{"formula": "IrIn6", "sg": "P4/mmm", "case": "(001) biaxial strain, ε = -3%", "xc": "PET-OMAD-S (machine-learned potential)", "lowest optical-branch frequency at the BZ center (negative for an imaginary mode) [cm-1]": 24.21}